unsupported c-HfO2(111) film (P-43m, 5 cation layers), at +3% biaxial strain, bare, held to its symmetry by one-shot HSE06 on r2SCAN+rVV10 orbitals and geometries (remark: this method missed its lab check; keeps its phase only while its symmetry is held; the k-mesh can miss a band edge) → E_vac − E_VBM(bulk) at the positive polar surface 8.15 eV, bulk-based ionization potential (IP) of the negative polar face 8.11 eV
freestanding (110)-oriented Hf0.5Zr0.5O2 thin film 8 cation layers thick, cut from the ferroelectric orthorhombic Pca2_1 phase, polar axis along c, alternating Hf and Zr planes, 3 HCl adsorbed per 37 Å² surface cell on each side by one-shot HSE06 on r2SCAN+rVV10 orbitals and geometries (remark: this method missed its lab check; sensitive to the arrangement of H; the k-mesh can miss a band edge) → ionisation energy from the bulk band edge (mean of both faces) 9.43 eV
antipolar Pbca ZrO2 (010) slab in vacuum (8 cation layers), 10.1 x 5.3 x 5.1 Å reference cell for hkl, uncovered surfaces by one-shot HSE06 on r2SCAN+rVV10 orbitals and geometries (remark: not checked against measurements; the k-mesh can miss a band edge) → ionization energy averaged over both surfaces 8.92 eV, depth of the conduction band minimum below the vacuum level, averaged over both faces 4.09 eV, computed electronic band gap (counting any surface states) 4.83 eV